DFT results

compound	space group	case	theory	remark	result
Cl diffusion along the coincidence interface of Mo(110) with N-terminated wurtzite AlN(000-1)	-	matched at 6:5 surface cells, rotated by 19.5°, AlN strained by 1.4% and -0.6%	r2SCAN	this method missed its lab check; an idealized interface	energy of the substitutional Cl above the most stable state of Cl there 0.00 eV; energy of the pair of substitutional Cl and a vacancy on Mo sites above the most stable state of Cl there 0.01 eV
NbAl3	I4/mmm, tetragonal	silicon incorporated on the niobium sublattice	r2SCAN	not checked against measurements	solution energy (against bulk Si and bulk Nb) 4.51 eV
gas-phase ligand exchange Ru(EtCp)(dmpd) + AlCl3 → Ru(EtCp)Cl + Al(dmpd)Cl2	-	dmpd: 2,4-dimethylpentadienyl	transition-state theory with Eckart tunneling on ωB97M-V//ωB97X-D3(BJ)	not checked against measurements; in ωB97M-V at 300 °C it's limited by the products' separation, so only an upper bound; overstated, as the saddle lies below the reactants; the pair may be trapped as a complex	log10 of the reaction probability per collision (100 °C, high-pressure limit) -21.2; log10 of the reaction probability per collision (200 °C, high-pressure limit) -16.3; log10 of the reaction probability per collision (300 °C, high-pressure limit) -13.1; log10 of the reaction probability per collision (400 °C, high-pressure limit) -10.9
HfO2	Pca21	La on Hf's site next to interstitial H, charge -1, spin 1/2, about C1 symmetry, nucleus: Hf with 7 O at 2.00 to 2.29 Å and 1 H at 2.21 Å, 2.21 Å from the atom with the most spin	HSE06	this charge is never the stable one; the electron may be partly the host's own; the isotropic part lacks core polarization	principal ¹⁷⁷Hf hyperfine value (smallest in size) 1.24 MHz; principal ¹⁷⁷Hf hyperfine value (middle in size) 1.63 MHz; principal ¹⁷⁷Hf hyperfine value (largest in size) 20.7 MHz
cluster of 3 Au atoms on α-cristobalite SiO2(101) terminated by 2.4 OSi(CH3)3 and 2.4 OH groups per square nanometer	-	lowest in energy among the flat-lying isomers	r²SCAN+rVV10	may include a change of the surface itself; an atom lies within the surface; the flat form isn't level	shortest Au-Au distance within the cluster 2.52 Å; shortest distance to a surface H atom 2.24 Å; net Bader charge on the cluster -0.01 e; net Hirshfeld spin moment on the cluster 0.9 μB; adhesion energy against the free cluster frozen in this shape (positive if bound) 1.65 eV
chd adsorbed on Ir(111) precovered with 1.9 (EtCp) per nm²	-	1.61 nm² cell, chd: 1,3-cyclohexadiene	r²SCAN+rVV10//rev-vdW-DF2	the same calculation in rev-vdW-DF2 missed its lab check on clean surfaces; the clean surface's cell may differ in width	change in adsorption energy from the clean surface (positive if weaker) 0.47 eV
reconstructed OH-terminated amorphous Al2O3 surface after OH-to-F exchange at 5.4 nm⁻²	-	recoil ejection of AlF from the surface, single trajectory, 12.31 eV kick to the whole AlF group along the outward normal (2 Al-O and 2 Al-F surface bonds, Al 1.39 Å below the topmost atom), 1.11 nm² surface cell at 0 K	r²SCAN molecular dynamics	a learned potential made the glass	gain in potential energy (at 103.99 fs) 6.89 eV; gain in potential energy (at 139.99 fs) 7.14 eV
amorphous In-Zn oxide (In:Zn = 1:5)	-	O atom (bonded to 1 In and 3 Zn; 3.15 Å from the defect) at an O vacancy holding one H (charge +1; as H on metal; the missing O was bonded to 4 Zn; nearest metals Zn at 1.9 Å, Zn at 2.0 Å, Zn at 2.0 Å, Zn at 2.6 Å and In at 3.0 Å)	LAK on r²SCAN geometries	such values missed their lab check; a learned potential made the glass	quadrupole coupling C_Q of ¹⁷O 2.17 MHz
clean GaN(10-10) surface	-	recoil ejection of Ga from the surface, kick 25° from the outward normal at a random open azimuth to the Ga atom with 3 Ga-N bonds to the surface, 0.26 Å below the highest atom, 0.99 nm² cell at 0 K, single trajectory after a 10.73 eV recoil	r²SCAN molecular dynamics	-	gain in potential energy (at 105.38 fs) 7.78 eV; gain in potential energy (at 130.64 fs) 8.10 eV
wet-chemical oxidation of the Ge-Ge bond in a Ge(GeH3)2(OH)-GeH3 cluster representing germanium by aqueous ClO⁻	-	+3 explicit H₂O, c(etchant) = 1 mol/L, stepwise oxidation, alternative to the most favorable path found	ωB97M-V/SMD//B3LYP-D4	this method missed its lab check; rough, as a constrained structure stands in for a saddle; only the oxidant's O transfer was searched, and its Cl transfer may be much faster; ωB97M-V's barriers for Ge and SiGe are far above those from measured etch rates	Gibbs energy barrier at 25 °C (largest rise from the reactants or any minimum reached first) 96.5 kJ/mol
bare Mo(110)	-	band of the up-and-down vibration of H bonded to three Mo (mixed with the in-plane vibration of H bonded to three Mo; one mode per cell) at the reacting site after the step Me* → CH2* + H* (earlier: Me is adsorbed alone), 1.1 nm² cell	r²SCAN+rVV10	the product may have lower forms	share of the named motion in the band 61 %
tetragonal (P42/nmc) HfO2 co-doped with 9.38 at.% Al and 9.38 at.% P (cation basis)	-	cell and ions relaxed to zero stress, single Hf26Al3P3O64 SQS cell	r²SCAN+rVV10	the tetragonal cell is distorted, and is tetragonal only on average	density 9.322 g/cm³
SiHCl3 adsorbed on monolayer WS2 (freestanding)	-	molecularly adsorbed at 0.72 per nm²	rev-vdW-DF2//r²SCAN+rVV10	not checked against measurements	adsorption energy (negative if bound) -0.36 eV
Sc–O bond cleavage by H3PO4 in the scandium silicate cluster model Sc(OH)2(H2O)-OSi(OH)3 in aqueous solution	-	3 added explicit waters, c(etchant) = 1 mol/L, via initial addition of the new group to the metal	LC-ωPBE-D3(BJ)/SMD//B3LYP-D4	this method missed its lab check; the metal has fewer neighbors than in many solids, so may react far more easily than its film; the metal may hold too few waters; ωB97M-V's barriers on metals are below measured ones; forms with a further bridge, which can be much lower, were left out	Gibbs energy barrier at 25 °C (largest rise from the reactants or any minimum reached first) 49.9 kJ/mol; log10 of the Eyring rate per bond in s⁻¹ (25 °C, 1 mol/L of etchant) 4.0
fcc Rh Σ9 (221)[1-10] symmetrical tilt grain boundary containing Ni	-	areal solute density 1.15 atoms/nm²	RPBE	the same calculation in r2SCAN missed its lab check	segregation energy from its most stable site in bulk Rh (negative if bound) (most stable site) -0.10 eV
HfSi2	Cmcm, orthorhombic	substrate-free layer, 3.89 nm thick, parallel to the (010) plane, 26 atomic layers, Si termination top and bottom, bulk-truncated d_12(Si–Hf) = 2.10 Å	r2SCAN	-	density of states at the Fermi level 0.240 states/(eV atom)
amorphous indium gallium oxide with an atomic In:Ga ratio of 2:1	-	O atom (bonded to 2 In and 2 Ga; 2.99 Å from the defect) at interstitial H (charge -1; as H on metal; nearest metals Ga at 1.8 Å, In at 1.9 Å, Ga at 2.5 Å, Ga at 2.9 Å and Ga at 3.1 Å)	r2SCAN	such values missed their lab check; a learned potential made the glass; usually not the lowest form at this charge; the sign means little, as η is near 1	quadrupole coupling C_Q of ¹⁷O -1.30 MHz; field-gradient asymmetry η 0.93
half-monolayer O on W(110), (2×1) structure with O in threefold-coordinated hollow sites	-	recoil ejection of O from the surface, PKA: outermost O, 3 O-W bonds to the surface, recoil energy 9.075 eV at polar angle 50° from the outward normal, random unblocked azimuth, 1.13 nm² cell, 0 K, single MD trajectory	r²SCAN molecular dynamics	-	greatest force pulling the O back 4.02 eV/Å; rise of the O at the greatest force 0.51 Å; angle of its flight from the normal (as the O comes clear) 32 degrees; kinetic energy of its lateral motion (as the O comes clear) 0.22 eV; kinetic energy of the slab (as the O comes clear) 0.48 eV; largest displacement in the slab (as the O comes clear) 0.30 Å
hydroxylated h-La2O3(0001) slab carrying 10.0 OH groups per nm²	-	band of the O-H stretch of weakly hydrogen-bonded OH bonded to three La (the lower in wavenumber of 2 such; one mode per cell) at the reacting site before the step O-H* + MoO2Cl2 → O-MoO2Cl* + HCl, simulation cell of 1.2 nm²	rev-vdW-DF2	such values missed their lab check in r2SCAN+rVV10; one of several forms of this termination	harmonic wavenumber 3582 cm-1
H-terminated Ge(111) (one H per surface Ge atom)	-	etch step (*Ge)SiCl3 + H2O(g) → *GeH + SiCl3(OH)(g) (H2O breaking the last Si-Ge back bond), in-plane cell area of 1.25 nm²	transition-state theory on r²SCAN+rVV10	this method missed its lab check on barriers	log10 of the rate of crossing the barrier in s⁻¹ (from the gas at 1 Torr, per free site, 25 °C) -20.6; log10 of the rate of crossing the barrier in s⁻¹ (from the gas at 1 Torr, per free site, 250 °C) -10.9; log10 of the rate of crossing the barrier in s⁻¹ (from the gas at 1 Torr, per free site, 600 °C) -5.6; log10 of the rate constant of crossing the barrier in s⁻¹ (from the adsorbed state, 25 °C) -15.4; log10 of the rate constant of crossing the barrier in s⁻¹ (from the adsorbed state, 250 °C) -4.6
La,W-codoped polar orthorhombic ZrO2 (Pca2₁) with 6.25% La and 3.12% W on the cation sites	-	zero stress, single Zr29La2WO64 SQS, lowest-energy unconstrained switching path found, 32 f.u. reversed	r²SCAN+rVV10	-	volume per cation site (at the transition state) 34.87 Å³; calculated band gap (at the transition state) 3.4 eV
the gas-phase dissociative electron attachment e⁻ + Hf(SiH3)(NMe2)3 → Hf(NMe2)3⁻ + SiH3	-	-	r²SCAN-D4//ωB97X-D3(BJ)	not checked against measurements	thermochemical threshold energy at 0 K 2.86 eV
amorphous gallium zinc oxide with an atomic Ga:Zn ratio of 5:1	-	O atom (bonded to 2 Ga and 1 Zn; 2.80 Å from the defect) at an O vacancy holding one H (charge +1; as H on metal; the missing O was bonded to 3 Ga; nearest metals Ga at 1.7 Å, Ga at 2.3 Å, Ga at 2.5 Å, Ga at 2.9 Å and Ga at 3.3 Å)	r2SCAN	such values missed their lab check; a learned potential made the glass	quadrupole coupling C_Q of ¹⁷O 5.00 MHz; field-gradient asymmetry η 0.70
bulk AlN (P63mc) in which oxygen occupies 6.25% of the nitrogen positions (impurity density 3.0×10²¹ cm⁻³)	-	neutral dopants arranged periodically, fixed undoped r2SCAN cell, without spin-orbit interaction	r2SCAN	the same calculation in HSE06 missed its lab check	calculated change in the band gap on doping (between the host-like band edges) -0.520 eV